First-principles data

We ran PBEsol (partly with r2SCAN force constants) + T-matrix and Boltzmann transport on the point defect In_Zn in cubic ZnSe (N_defect = 1e20 cm^-3, charge state +1, free-carrier scattering omitted) (remark: the same calculation in r2SCAN missed its lab check on dopants that give free carriers; the defect's scattering is probably a little low) and found that its reduction of the lattice thermal conductivity at 300 K is 12 % and its added thermal resistivity at 300 K is 7.6 m K/kW.
We ran r2SCAN + T-matrix and Boltzmann transport on Br on O's site in wurtzite ZnO (P63mc) (charge +1, no free-carrier scattering, 1e20 defects/cm³, averaged over directions) (remark: this method missed its lab check on dopants that give free carriers; the defect's scattering is probably a little low) and found that its reduction of the lattice thermal conductivity at 300 K is 37 % and its added thermal resistivity at 300 K is 12 m K/kW.
We ran r2SCAN + T-matrix and Boltzmann transport on the point defect Si_i in zincblende GaAs (F-43m) (N_defect = 1E+20 cm-3, zero defect charge) (remark: this method missed its lab check; its structure depends on the supercell's size) and found that its reduction of the lattice thermal conductivity at 300 K is 64 % and its added thermal resistivity at 300 K is 43 m K/kW.
When the point defect K_Si in beta-Si3N4 (charge state -3, off-site K (interstitial–vacancy-like), free-carrier scattering neglected, defect concentration 1×10²⁰ cm⁻³, directionally averaged) is calculated with r2SCAN + T-matrix and Boltzmann transport (remark: this method missed its lab check on dopants that give free carriers; the defect's scattering is probably a little low; this method makes the pure crystal's conductivity far too high; a defect's relative effect may be much too large; rough, as a distortion around the defect is nearly unstable), the reduction of the lattice thermal conductivity at 300 K is 62 %.
When the point defect As_O in ZnInGaO4 (R3m) (1 × 10²⁰ cm⁻³ defects of charge -1 on oxygen sites surrounded by 1 Ga and 3 Zn, ordered structural model, phonon scattering by carriers ignored, mean over crystal directions) is calculated with r2SCAN + T-matrix and Boltzmann transport (remark: this method missed its lab check on dopants that give free carriers; the defect's scattering is probably a little low; the change in the bonds probably reaches beyond the atoms calculated; the real, disordered material conducts heat much less well; probably a little high, from the phonon mesh), the reduction of the lattice thermal conductivity at 300 K is 29 % and the added thermal resistivity at 300 K is 17 m K/kW.
We ran HSE06 (partly with r2SCAN force constants) + T-matrix and Boltzmann transport on interstitial Co in cubic BAs (F-43m) (charge +1, 2 unpaired electrons, no free-carrier scattering, 1e20 defects/cm³) (remark: the same calculation in r2SCAN missed its lab check on dopants that give free carriers; leaves out scattering by the defect's spin or reorientation; from a small supercell, whose images affect the defect strongly) and found that its reduction of the lattice thermal conductivity at 300 K is 90 % and its added thermal resistivity at 300 K is 5.7 m K/kW.
We ran PBEsol (partly with r2SCAN force constants) + T-matrix and Boltzmann transport on interstitial Na in zinc-blende InP (F-43m) (charge +1, no free-carrier scattering, 1e20 defects/cm³) (remark: the same calculation in r2SCAN missed its lab check on dopants that give free carriers; the defect's scattering is probably a little low) and found that its reduction of the lattice thermal conductivity at 300 K is 44 % and its added thermal resistivity at 300 K is 15 m K/kW.
We ran PBEsol (partly with r2SCAN force constants) + T-matrix and Boltzmann transport on the point defect O_Ge in zincblende GeSi (F-43m) (ordered supercell, q = -1, 1 unpaired electron, off-site O (interstitial–vacancy-like), no phonon–carrier scattering, 1×10²⁰ cm⁻³) (remark: the same calculation in r2SCAN missed its lab check on dopants that give free carriers; leaves out scattering by the defect's spin or reorientation; from a small supercell, whose images affect the defect strongly; the real, disordered material conducts heat much less well; rough, as an atom is too loosely held to be harmonic; the force constants are rough) and found that its reduction of the lattice thermal conductivity at 300 K is 75 % and its added thermal resistivity at 300 K is 28 m K/kW.
When S on O's site in rutile SnO2 (P42/mnm) (neutral, 1e20 defects/cm³, averaged over directions) is calculated with r2SCAN + T-matrix and Boltzmann transport (remark: this method missed its lab check), the reduction of the lattice thermal conductivity at 300 K is 23 % and the added thermal resistivity at 300 K is 6.5 m K/kW.
When the point defect Ni_In in bixbyite In2O3 (Ia-3) (site In (S6), q = -1, 2 unpaired electrons, free-carrier scattering off, N_def = 1×10²⁰/cm³) is calculated with PBEsol (partly with r2SCAN force constants) + T-matrix and Boltzmann transport (remark: the same calculation in r2SCAN missed its lab check on dopants that give free carriers; the defect's scattering is probably a little low; leaves out scattering by the defect's spin or reorientation), the reduction of the lattice thermal conductivity at 300 K is 4.1 % and the added thermal resistivity at 300 K is 3.4 m K/kW.
When the point defect Zn_Ga in corundum-type Ga2O3 (charge state +1, 2 unpaired electrons, free-carrier scattering neglected, defect concentration 1 × 10²⁰ cm⁻³, directionally averaged) is calculated with r2SCAN + T-matrix and Boltzmann transport (remark: this method missed its lab check on dopants that give free carriers; the defect's scattering is probably a little low; leaves out scattering by the defect's spin or reorientation; the change in the bonds probably reaches beyond the atoms calculated; sensitive to a small gap between the defect's levels), the reduction of the lattice thermal conductivity at 300 K is 7.0 % and the added thermal resistivity at 300 K is 4.6 m K/kW.
When the point defect Al_i in cubic BP (q = +2, 1 unpaired spin, defect density 1e20 cm⁻³, without phonon-carrier scattering) is calculated with r2SCAN + T-matrix and Boltzmann transport (remark: this method missed its lab check on dopants that give free carriers; leaves out scattering by the defect's spin or reorientation; the force constants are rough; sensitive to a small gap between the defect's levels), the reduction of the lattice thermal conductivity at 300 K is 53 % and the added thermal resistivity at 300 K is 2.4 m K/kW.
We ran PBEsol (partly with r2SCAN force constants) + T-matrix and Boltzmann transport on the point defect As_O in α-Al2O3 (neutral defect, S = 1/2, concentration 1 × 10²⁰ cm⁻³, directionally averaged) (remark: the same calculation in r2SCAN missed its lab check; leaves out scattering by the defect's spin or reorientation) and found that its reduction of the lattice thermal conductivity at 300 K is 34 % and its added thermal resistivity at 300 K is 14 m K/kW.
We ran PBEsol (partly with r2SCAN force constants) + T-matrix and Boltzmann transport on the point defect F_i in C (Fd-3m) (N_defect = 1e20 cm^-3, charge state -1, free-carrier scattering omitted) (remark: the same calculation in r2SCAN missed its lab check on dopants that give free carriers; may not be converged in the phonon mesh; from a small supercell, whose images affect the defect strongly; rough, as an atom is too loosely held to be harmonic) and found that its reduction of the lattice thermal conductivity at 300 K is 64 % and its added thermal resistivity at 300 K is 0.77 m K/kW.
We ran r2SCAN + T-matrix and Boltzmann transport on the point defect Si_Zr in monoclinic ZrO2 (P21/c) (charge state 0, optimized geometry with off-center Si, 1E20 defects/cc, directional average) (remark: this method missed its lab check; the host's anharmonic force constants fit less well than usual) and found that its reduction of the lattice thermal conductivity at 300 K is 20 % and its added thermal resistivity at 300 K is 24 m K/kW.
We ran r2SCAN + T-matrix and Boltzmann transport on the point defect Ru_Ga in zincblende GaP (N_defect = 1e20 cm^-3, charge state +1, free-carrier scattering omitted) (remark: this method missed its lab check on dopants that give free carriers; the defect's scattering is probably a little low) and found that its reduction of the lattice thermal conductivity at 300 K is 22 % and its added thermal resistivity at 300 K is 2.8 m K/kW.
When interstitial Fe in BN (F-43m) (charge +1, 1 unpaired electron, no free-carrier scattering, 1e20 defects/cm³) is calculated with HSE06 (partly with r2SCAN force constants) + T-matrix and Boltzmann transport (remark: the same calculation in r2SCAN missed its lab check on dopants that give free carriers; the defect's scattering is probably a little low; leaves out scattering by the defect's spin or reorientation; from a small supercell, whose images affect the defect strongly; rough, as a distortion around the defect is nearly unstable), the reduction of the lattice thermal conductivity at 300 K is 78 % and the added thermal resistivity at 300 K is 3.9 m K/kW.
We ran r2SCAN + T-matrix and Boltzmann transport on the point defect Au_In in zincblende InAs (neutral defect with 2 unpaired electrons, concentration 1 × 10²⁰ cm⁻³) (remark: this method missed its lab check; leaves out scattering by the defect's spin or reorientation; the host's gap nearly or wholly closes in this functional; sensitive to a small gap between the defect's levels) and found that its reduction of the lattice thermal conductivity at 300 K is 62 % and its added thermal resistivity at 300 K is 68 m K/kW.
We ran HSE06 (partly with r2SCAN force constants) + T-matrix and Boltzmann transport on the point defect Cl_i in hexagonal GaN (+1 charge state, 1 × 10²⁰ defects per cm³, excluding scattering by free carriers, isotropic average) (remark: the same calculation in r2SCAN missed its lab check on dopants that give free carriers; the defect's scattering is probably a little low; rough, as a distortion around the defect is nearly unstable) and found that its reduction of the lattice thermal conductivity at 300 K is 75 % and its added thermal resistivity at 300 K is 12 m K/kW.
When the point defect Pd_Mg in periclase (MgO) (N_defect = 1e20 cm^-3, charge state +2, free-carrier scattering omitted) is calculated with HSE06 (partly with r2SCAN force constants) + T-matrix and Boltzmann transport (remark: the same calculation in r2SCAN missed its lab check on dopants that give free carriers; the defect's scattering is probably a little low), the reduction of the lattice thermal conductivity at 300 K is 25 % and the added thermal resistivity at 300 K is 6.1 m K/kW.
We ran r2SCAN + T-matrix and Boltzmann transport on the point defect F_C in 3C-SiC (F-43m) (q = +2, 1 unpaired spin, defect density 1e20 cm⁻³, without phonon-carrier scattering) (remark: this method missed its lab check on dopants that give free carriers; the defect's scattering is probably a little low; leaves out scattering by the defect's spin or reorientation; may not be converged in the phonon mesh; rough, as an atom is too loosely held to be harmonic) and found that its reduction of the lattice thermal conductivity at 300 K is 68 % and its added thermal resistivity at 300 K is 4.1 m K/kW.